{"compound": "Ti3CN2", "space_group": "Immm", "system": "neutral N vacancy defect", "method": "DFT-r2SCAN", "change of the net moment by a vacancy [μB]": 0.00}
{"compound": "CdSnSe2", "space_group": "Cmc21", "system": "neutral Cd vacancy defect", "method": "DFT-r2SCAN", "change of the net moment by a vacancy [μB]": 0.00}